Computed values

formula & symmetry & method & remark & net magnetic moment μ [μ_B/atom] \\
\hline
Sc2CoPb & P4/mmm & LDA & doubtful & 0.0 \\